First-principles data

With PET-OMat-S (machine-learned potential), we obtain for the tantalum vanadium molybdenum oxide TaV2MoO6 (R3, rhombohedral) ((0001)-plane biaxial strain: -0.8%) (remark: doubtful: it relaxed to a cell whose proportions differ from the given one's by over 8%) an elastic strain energy of 1.195 meV/atom and a ⟨σ∥⟩ (tension positive) of -1.969 GPa.

Calculations on intermetallic Au3Mg (I4/mmm, tetragonal) (+2% uniaxial deformation along [001]) with EAM (force field) yield an elastic strain energy of 0.897 meV/atom and a σ_uniaxial (tensile > 0) of 0.858 GPa.